r2SCAN molecular dynamics predicts that the recoil ejection of SiF from the surface of H-terminated Si(111) (initially one H per surface Si) with 7.8 H atoms per nm² replaced by F (7.607 eV of recoil energy imparted along the outward normal to the entire SiF moiety, attached via 3 Si–Si bonds with its Si lying 1.61 Å beneath the topmost atom, 1.15 nm² simulation cell, 0 K, single run) has a normal kinetic energy of SiF at 114.76 fs of 0.94 eV.